Simulation summary

The point defect Mn_Cu in BaCuSi (P6̄m2) (sublattice concentration 1/12) was studied in PET-OMat-S (machine-learned potential), where its substitution energy equals 0.49 eV.

Bi substituting for Sn in Sr2SnO4 (Cmce) (1 in 4) was studied in hybrid DFT (HSE06), where its substitution energy equals 3.42 eV.

Within DFT (LDA), the point defect Bi_P in Ag₃PSe₄ (Pmn2₁) (sublattice concentration 1/4) (remark: doubtful: it includes the strain energy of another functional's geometry) is found to have a substitution energy of 0.63 eV.

In substituting for Sn in Na10SrSn12 (I-43m) (1 in 24) was studied in r²SCAN+SOC (remark: doubtful: it includes the strain energy of another functional's geometry), where its substitution energy equals 0.72 eV.

Within PET-OMat-S (machine-learned potential), the point defect Fe_Ni in MgNi₂P₂ (I4/mmm) (sublattice concentration 1/10) is found to have a substitution energy of -0.01 eV.

Within MACE-MPA-0 (machine-learned potential), the point defect W_Ti in TiS (P6̄m2) (sublattice concentration 1/18) is found to have a substitution energy of 2.45 eV.

Within PET-OMat-S (machine-learned potential), the point defect Rh_Al in γ′-Ni₃Al (sublattice concentration 1/8) is found to have a substitution energy of 1.87 eV.

The point defect Hg_In in Sr₂Cu₃InGe₄ (P4̄m2) (sublattice concentration 1/4) was studied in hybrid DFT (HSE06), where its substitution energy equals 0.45 eV.

Within PET-OMat-S (machine-learned potential), the point defect P_S (site 1 of 3) in Cd₅Zn₃S₃Se₅ (P3m1) (sublattice concentration 1/9) is found to have a substitution energy of 1.50 eV.

The point defect O_N (site 4 of 4) in Ta₇NbN₈ (C2) (sublattice concentration 1/24) was studied in DFT (PBEsol), where its substitution energy equals -0.53 eV.

Sn substituting for Ta (site 1 of 2) in TiTaC (R3m) (1 in 8) was studied in r²SCAN+rVV10, where its substitution energy equals 2.67 eV.

Within hybrid DFT (HSE06), Cr substituting for V (6-fold site) in V3Mo3B4 (C2) (1 in 9) (remark: doubtful: it includes the strain energy of another functional's geometry) is found to have a substitution energy of 2.18 eV.